According to HSE06-D3(BJ)//r2SCAN+rVV10, the reaction O-Al(OMe)2* + H2O → O-Al(OH)(OMe)* + MeOH (co-reactant's ligand exchange; following O-H* + Al(OMe)3 → O-Al(OMe)2* + MeOH; the grafted Al is bonded to one O and one OH of the surface) on (101) surface of α-cristobalite SiO2 with 4.9 Q³ silanols per nm² (simulation box cross-sectional area: 1.63 nm2) (remark: r2SCAN+rVV10 missed its lab check on barriers) has an activation barrier (from the adsorbed state) of 0.36 eV, a transition-state energy (relative to the separated reactants) of -0.62 eV and a reverse barrier (from the adsorbed products) of 0.13 eV.
According to r2SCAN+rVV10, the reaction O-H* + AlEt3 → O-AlEt2* + C2H6 (first ligand exchange) on amorphous InGaZnO4 with a surface OH density of 6.9 nm⁻² (simulation box cross-sectional area: 1.16 nm2) (remark: this method missed its lab check on barriers; one patch of a glass that a learned potential made) has an activation barrier (from the adsorbed state) of 0.43 eV, a transition-state energy (relative to the separated reactants) of -1.69 eV and a reverse barrier (from the adsorbed products) of 2.01 eV.